* Pb$_{3}$S$_{2}$Te [C2/c], silver replacing lead (site 1 of 2), 1/18 substitution: LDA (remark: doubtful: it includes the strain energy of another functional's geometry) energy of substitution 1.5 eV
* Ti$_{6}$C$_{5}$F [C2/m], oxygen replacing carbon (site 2 of 3), 1/20 substitution: LDA (remark: doubtful: it includes the strain energy of another functional's geometry) energy of substitution -4.2 eV
* TiSi$_{3}$TaC$_{5}$ [P3m1], zirconium replacing tantalum, 1/4 substitution: PBEsol energy of substitution 0.0 eV
* InGa4P4As [Cm], Sn substituting for Ga (site 3 of 4), 1 in 12: SOGGA11 (remark: doubtful: it includes the strain energy of another functional's geometry) energy of substitution 1.3 eV
* HfZrTaS$_{6}$, arsenic replacing sulfur (next to 1 Hf and 2 Zr) in a sheet, 1/18 substitution: HSE06 (remark: doubtful: it includes the strain energy of another functional's geometry) energy of substitution 2.0 eV
* orthorhombic CaTiO3 [Pnma], Cu substituting for Ca, 1 in 8: HSE06 (remark: doubtful: it includes the strain energy of another functional's geometry) energy of substitution 6.2 eV
* MgV$_{2}$O$_{6}$ (magnesium metavanadate) [C2/m], arsenic replacing oxygen (2-fold site), 1/36 substitution: N12 (remark: doubtful: it includes the strain energy of another functional's geometry) energy of substitution 5.7 eV
* C15 TiCo2 [Fd-3m], Pb substituting for Ti, 1 in 8: LDA (remark: doubtful: it includes the strain energy of another functional's geometry) energy of substitution 2.1 eV